First-principles data

Compound; Case; Theory; Remark; Lowest of three O normal-mode frequencies (imaginary), host fixed [cm^-1]; Middle of the three O normal-mode frequencies in a rigid host [cm^-1]; O vibrational frequency (frozen host, highest of three modes) [cm^-1]
added oxygen atom in amorphous Ni60Nb40; in one cell, at the highest saddle of the easiest endless path, with nearby atoms Ni 1.96, Nb 2.00, Nb 2.06, Ni 2.10, Nb 2.43 Å away; r2SCAN; a learned potential made the glass; 239; 254; 609